DFT results

PET-OMat-S (machine-learned potential) gives the (11-20) surface of Al2AsSb (space group R3m) (4.2 Å film) a surface energy γ of 0.47 J m-2.

PBE+D3(BJ) gives wurtzite germanium carbide(10-10) surface (hydrogen-terminated film, 14.0 Å thick) a valence band maximum below the vacuum level of 4.35 eV.

MACE-MPA-0 (machine-learned potential) gives a neutral Cu vacancy defect (Vac_{Cu}) in YCuZnP2 (space group P3m1) (30-atom supercell, elemental reference states) a defect formation energy of 0.52 eV.

r2SCAN+rVV10 predicts that a neutral F interstitial in β-InCl (space group Cmcm) (24-atom cell, Cl-rich) has a defect formation energy of -2.80 eV.

PBEsol predicts that CdZn2S2Se(11-20) surface (space group P3m1) (t_film = 7.9 Å) has a valence band maximum below the vacuum level of 5.88 eV.

MACE-MPA-0 (machine-learned potential) gives the (001) surface of rock-salt CsCl (space group Fm-3m) (10.3 Å film) a surface energy γ of 0.13 J m-2.

PBEsol predicts that Mg3Zn2O5 (space group R-3m) has an enthalpy of formation of -2.20 eV per atom.

r2SCAN predicts that Pt2Ga3 (space group P-3m1) has a DOS within ~0.4 eV of EF of 0.214 states/eV per atom.

RPBE predicts that Ga3PAs2(10-10) surface (space group P63mc) (t_film = 3.4 Å) has a valence band maximum below the vacuum level of 5.06 eV.

RPBE+U predicts that a neutral O interstitial in rock-salt VC (space group Fm-3m) (32-atom cell) has a DOS within ~0.4 eV of EF of 0.461 states/eV per atom.

PBEsol gives a neutral H interstitial (H_{i}) in Na5Cl4Br (space group R-3m) (30-atom simulation cell) a largest host-atom relaxation distance of 0.128 Å.

PBE gives a P-for-S substitution (P_{S}) in CaBe2CS (space group P3m1) ((0001) biaxial strain ε∥ = +1.2% (ordered-cell indexing), 1 of 6 sublattice sites) a lattice constant a of 3.473 Å, a c lattice constant of 6.334 Å, a mean dopant–neighbour distance over the 4 closest atoms of 2.190 Å and a relative change in mean atomic volume of 0.112 %.

PBE gives Ga substituting for Si (site 3 of 3) in HfSiC2 (space group P3m1) (1 in 9) (remark: doubtful) a total magnetization of the cell of 0.414 μ_B and a highest spin magnetic moment among all atomic sites of 0.020 μ_B.

PBEsol predicts that a neutral Li interstitial (Li_{i}) in calcite calcium carbonate (space group R-3c) (40-atom simulation cell) has a largest host-atom relaxation distance of 0.337 Å.

PBE gives a (100)-oriented film of TaGa2Al (about 8 Å thick, with indium in place of the outermost aluminum) a DOS within ~0.2 eV of EF of 0.536 states/eV per atom.

r2SCAN gives half-Heusler TaFeSb(110) surface (t_film = 14.7 Å) (remark: doubtful) a work function of 4.17 eV.